According to r2SCAN+rVV10, trigonal ordered Mg0.5Cd2.5PCl3 (P-3m1) has a net magnetization of 0.00 μ_B/atom.
According to HSE06, orthorhombic SrAu2(SO4)4 (Fddd) has a calculated minimum direct band gap of 3.68 eV, a calculated band gap with SOC of 3.71 eV, a mass density of 3.81 g/cm^3 and an E_hull (compound itself excluded from the hull) of -30 meV atom⁻¹.
At the r2SCAN+rVV10 level, ZrRuH3 (Pm-3m) shows an E_form of -0.25 eV atom⁻¹.
At the r²SCAN level, a (001)-oriented orthorhombic BaPdP2O7 surface (Pnma) shows a surface energy γ of 0.61 J/m^2.
At the r²SCAN level, Co3Pt2Ga8 (Cmmm) shows an E_form of -0.35 eV atom⁻¹.
According to HSE06+D3, monoclinic BiTeO4 (Cc) has a calculated minimum direct band gap of 4.04 eV, a calculated band gap with SOC of 3.77 eV, a mass density of 8.20 g/cm^3 and an E_hull (compound itself excluded from the hull) of -14 meV atom⁻¹.
According to the study of doping limits (r2SCAN, against HSE06's band edges), monoclinic ordered BeSiSb0.5P1.5 (C2) has an EC − EF at the n-type doping limit of 0.14 eV and a p-type pinning energy relative to the VBM of -0.10 eV.
At the r²SCAN level, rhombohedral ordered Mg0.5Zn0.5TiO3 (R3) shows a self-trapped electron level depth of 1.44 eV, an energy gain on self-trapping of an excess electron of 0.58 eV and an EST (electron localised on a metal or metalloid) of 0.58 eV.
According to LDA, rock salt zirconium carbide has a net magnetization of 0.00 μ_B/atom.
According to r2SCAN, against HSE06's band edges, interstitial Si in wurtzite CdTe (P63mc) has a donor level below the CBM of 0.43 eV, an acceptor energy level EA measured from the top of the valence band of 1.47 eV and a depth of the deepest CTL from the closest band edge of 0.43 eV.
At the r²SCAN level, the (112) surface of Hf2ZrAs (Cmcm) shows a surface energy γ of 1.89 J/m^2.
At the r²SCAN level, Sc2Co2Ni15 (R-3m) shows a site magnetic moment (max.) of 1.98 μ_B, a net magnetization of 0.58 T, an unsigned degree of spin polarisation at EF of 68 % and a magnetic energy difference ΔE = E_other − EFM (lowest-energy other order) of 23 meV per magnetic atom.
At the r²SCAN level, monoclinic Ag2HfO3 (C2/m) shows a cell volume per atom of 15.0 Å³ per atom.
At the r²SCAN level, tetragonal DyCuOSe (P4/nmm) (remark: 4f moments left out) shows a net magnetization of 0.00 μ_B/atom.
At the r²SCAN level, orthorhombic GdMoB4 (Pbam) (remark: the magnetic order is undecided) shows a site magnetic moment (max.) of 6.97 μ_B, a net magnetization of 1.27 T and a magnetic energy difference ΔE = E_other − EFM (lowest-energy other order) of 0.0 meV per magnetic atom.
At the r²SCAN level, orthorhombic YInN2 (Pmma) shows a cell volume per atom of 15.9 Å³ per atom.